DFT results

- NaUS4 (space group R-3m): HSE calculated bandgap 0.0 eV
- Mg2C3 (space group Pnnm), -1% biaxial strain in the (001) plane: LMBJ electron effective mass m* 0.52 m_0
- W3CrB4 (space group Imm2), -0.75% [100] uniaxial strain: PBEsol+DMFT maximum long-time d-shell magnetic moment in the paramagnetic phase 0.504 μB, largest instantaneous d-shell moment m_inst 1.961 μB, quasi-particle mass in units of the bare band mass 1.222
- CH7Ga3O (space group P-1): DD-r²SCANH calculated bandgap 4.9 eV
- Tl2AgSb (space group Amm2), at 1 gigapascals: mBEEF mean density of states in a window of roughly ±0.2 eV centred on E_F 0.317 states/eV per atom, average Fermi velocity 8.113 10⁵ m/s
- cadmium(II) telluride (CdTe) (space group P6_3/mmc), at 4 gigapascals: GGA-PBEsol average Fermi velocity 3.406 10⁵ m/s
- BaSrCrSnO6 (space group F-43m), under biaxial strain of +1.5% in the (001) plane: r²SCAN mean density of states in a window of roughly ±0.2 eV centred on E_F 0.429 states/eV per atom, spin polarization around the Fermi energy 100 %, largest atomic spin magnetic moment 2.108 μB, total energy per atom referenced to zero strain 4.112 meV/atom, ⟨σ_∥⟩ (tension positive) 3.977 GPa
- Sr2GaP2O8F2 (space group P2_1/c), under biaxial strain of +0.75% in the (001) plane: r²SCAN lattice parameter a 8.210 Å, cell length b 7.350 Å, unit cell dimension c 13.41 Å, theoretical density 4.053 g cm⁻³, mean nearest-neighbor separation 1.732 Å, shortest Ga nearest-neighbour distance 1.874 Å
- 1T-stannic selenide (space group P-3m1): GGA-PBEsol formation energy -0.4 eV atom⁻¹; vs observed: formation enthalpy -124.7 kJ/mol (298 K)
- Mg2GaBiO6 (space group R3): vdW-DF2 stiffness matrix element C33 216.6 GPa, stiffness matrix element C44 63.27 GPa, isotropic Poisson ratio (VRH) 0.273, speed of sound (longitudinal, polycrystalline) 6.110 km/s, polycrystalline shear wave velocity 3.416 km/s, Debye temperature from elastic constants 496.0 K
- NbNi2Rh3Al2 (space group P3m1): PET-OMat-S (machine-learned potential) VRH shear modulus G 52.42 GPa, E_Hill 143.4 GPa, stiffness matrix element C11 272.7 GPa, stiffness matrix element C12 174.2 GPa, stiffness matrix element C13 113.0 GPa, stiffness matrix element C33 292.1 GPa
- K2SiAsP (space group Ima2), -1.6% [001] uniaxial strain: MACE-MPA-0 (machine-learned potential) total energy per atom referenced to zero strain 0.742 meV/atom, stress along the uniaxial loading direction (positive for tension) -0.518 GPa
- TeSe2 (space group P4_12_12): PET-MAD-S 1.6 (machine-learned potential) V/N 31 Å³ per atom
- MgSc2SiO6 (space group P-6m2): GGA-PBEsol V/N 11 Å³ per atom
- Cs2KRbMg2Cd2Sb4 (space group Fmm2), +2.4% [100] uniaxial strain: r²SCAN calculated direct band gap 0.590 eV
- MgCd7SeTe7 (space group Pmm2): SevenNet-0 (machine-learned potential) V/N 35 Å³ per atom